Q: What does DFT-r2SCAN give for BAs (F-43m) with S on 1.56% of the As sites (5.7×10²⁰ cm⁻³) (periodic array of neutral dopants, at the undoped r2SCAN lattice) (remark: not checked against measurements)?
A: The shift of the Fermi level relative to the conduction band edge due to spin-orbit coupling (rigid-band undoped host, same electron count) is -0.001 eV.

Q: What does DFT-r2SCAN give for Sb-doped rutile GeO2 (P42/mnm) with 2.08% of the Ge sites substituted (7.5×10²⁰ cm⁻³) (periodically repeated neutral dopants, lattice constants fixed at the undoped r2SCAN values) (remark: not checked against measurements)?
A: The shift of the Fermi level relative to the conduction band edge due to spin-orbit coupling (rigid-band undoped host, same electron count) is 0.000 eV.

Task: estimate the r2SCAN on r2SCAN+rVV10 geometries result for 2H-MoSe2 (P63/mmc) with Hf on 4.17% of the Mo sites (6.7×10²⁰ cm⁻³) (bulk layered crystal, periodic array of neutral dopants, at the undoped r2SCAN+rVV10 lattice) (remark: not checked against measurements).
Answer: change in Fermi level penetration into the valence band caused by the spin–orbit interaction (undoped host, rigid-band model, matched hole concentration) -0.019 eV

Q: What does DFT-r2SCAN give for substitutionally S-doped InAlP2 (P-4m2, 6.25% of P sites, 1.4×10²¹ cm⁻³) (neutral dopants arranged periodically in an ordered alloy, cell fixed to the undoped r2SCAN cell) (remark: not checked against measurements)?
A: The shift of the Fermi level relative to the conduction band edge due to spin-orbit coupling (rigid-band undoped host, same electron count) is 0.023 eV.

Q: What does DFT-r2SCAN give for Zn2SnO4 (P4122) with 6.25% of the Zn sites occupied by Zr (1.5×10²¹ cm⁻³) (periodic array of neutral dopants, site beside 6 O, at the undoped r2SCAN lattice, site symmetry 2) (remark: not checked against measurements; another form is close in energy, and other methods may prefer it)?
A: The shift of the Fermi level relative to the conduction band edge due to spin-orbit coupling (rigid-band undoped host, same electron count) is -0.001 eV.

Task: estimate the DFT-r2SCAN result for SiGe (F-43m) with 6.25% of the Ge atoms replaced by Cd (1.5×10²¹ cm⁻³) (neutral dopants arranged periodically in an ordered alloy, cell fixed to the undoped r2SCAN cell) (remark: not checked against measurements).
Answer: change in Fermi level penetration into the valence band caused by the spin–orbit interaction (undoped host, rigid-band model, matched hole concentration) 0.057 eV

Task: estimate the DFT-r2SCAN result for AlAs:S (F-43m, N_S = 6.8×10²⁰ cm⁻³, 3.12% of As sites) (periodically repeated neutral dopants, lattice constants fixed at the undoped r2SCAN values) (remark: not checked against measurements).
Answer: shift of the Fermi level relative to the conduction band edge due to spin-orbit coupling (rigid-band undoped host, same electron count) 0.000 eV

Task: estimate the DFT-r2SCAN result for Ge (Fd-3m) with Be on 3.12% of the Ge sites (1.4×10²¹ cm⁻³) (periodic array of neutral dopants, at the undoped r2SCAN lattice, conduction band edge taken at L) (remark: not checked against measurements).
Answer: change in Fermi level penetration into the valence band caused by the spin–orbit interaction (undoped host, rigid-band model, matched hole concentration) 0.094 eV